DFT results

| Crystal | Case | Method | Remark | Log10 of the net rate per site in s⁻¹, ignoring competing reactions (150 °C) | Log10 of the net rate per site in s⁻¹, ignoring competing reactions (250 °C) | Log10 of the net rate per site in s⁻¹, ignoring competing reactions (350 °C) |
|---|---|---|---|---|---|---|
| a-SiO2 (4.1 OH/nm²) | reaction O-H* + HfCp(OMe)3 → O-Hf(C5H5)(OMe)2* + MeOH (HfCp(OMe)3 = (cyclopentadienyl)trimethoxohafnium) at a full inhibitor layer of (dimethylamino)trimethylsilane (bound by SiMe3(NMe2) + H* → SiC3H9* + C2H7N; 2.8 per nm²), less one molecule per cell,, A = 1.45 nm², P = 10 Pa | transition-state theory on ωB97M-V//r2SCAN+rVV10 | not checked against measurements; one patch of a glass that a learned potential made; the slab has a lower form; with estimated vibrations | 3.4 | 1.8 | 0.7 |